Calculated properties

A C atom (in a molecule with no bond to the surface; bonded to 2 H and 2 C; 0.4 Å below the adsorbate-free surface's top heavy atom) of intact adsorbed BuSH on a-SiO2 with OH coverage of 4.1 nm⁻² (coverage 0.69 per nm²) was studied in HSE06 ΔSCF on r2SCAN+rVV10 geometries (remark: not checked against measurements; one small patch, and a learned potential made the glass; the surface is metastable, as it has a lower form), where its core-level C 1s binding-energy shift (relative to C bonded to 2 H and 2 C in gaseous BuSH, 1.52 and 1.53 Å from its heavy neighbours) equals -0.30 eV. Within HSE06 ΔSCF on r2SCAN+rVV10 geometries, a C atom (bonded to 2 O and C, and to O of the surface) of intact adsorbed acetic acid on clean monoclinic HfO2(001) surface (coverage 0.95 per nm²) (remark: not checked against measurements; the surface is metastable, as it has a lower form; at best metastable, as a reacted form is lower; a bond of the surface opens) is found to have a C 1s binding energy shift relative to C bonded to 2 O and C in gas-phase AcOH of -0.13 eV.